According to LDA, the (100) K5AuCl4 surface (space group C2/m) (t_film = 12.9 Å) has an E_vac − E_CBM of 1.33 eV. At the HSE06 level, the (010) CaWO4 surface (space group P2/c) (t_film = 17.3 Å) shows an E_vac − E_CBM of 2.81 eV. According to GGA-PBEsol, the (110) CsYHgSe3 surface (space group Cmcm) (t_film = 12.2 Å) has an E_vac − E_CBM of 3.27 eV. According to TASK, the (111) Cs2MnBr6 surface (space group Fm-3m) (t_film = 12.2 Å) has an E_vac − E_CBM of 5.67 eV. According to r²SCAN, the (11-20) Rb2MnHgCl6 surface (space group R-3) (t_film = 10.9 Å) (remark: not the ground state) has an E_vac − E_CBM of 4.34 eV. At the HISS+SOC level, the (101) La2Hf2O5Se2 surface (space group I4/mmm) (t_film = 4.0 Å) shows an E_vac − E_CBM of 2.08 eV. According to WC, the (11-20) CuPt-ordered In2PAs surface (t_film = 8.5 Å) has an E_vac − E_CBM of 3.82 eV. At the optPBE-vdW level, the (11-20) InAl3P3Sb surface (space group R3m) (t_film = 4.1 Å) shows an E_vac − E_CBM of 3.78 eV. According to BEEF-vdW, the (100) RaAg2SnSe4 surface (space group I222) (t_film = 10.5 Å) (remark: doubtful: the cells may differ in a second way, such as a distortion that only some of them made, so their differences needn't come from the stated change) has an E_vac − E_CBM of 4.61 eV. At the LDA level, the (11-20) GaSb surface (space group R-3m) (t_film = 8.7 Å) shows an E_vac − E_CBM of 4.28 eV. When GaSb (zinc blende, F-43m) is measured, the electron affinity is 4.06 eV. At the r²SCAN level, the (001) Rb2SbF5 surface (space group Cmcm) (t_film = 16.9 Å) shows an E_vac − E_CBM of 1.42 eV. According to BLYP, the (100) surface of NaMg2AlS4 (space group I-42m) (9.0 Å film) has an E_vac − E_CBM of 3.64 eV.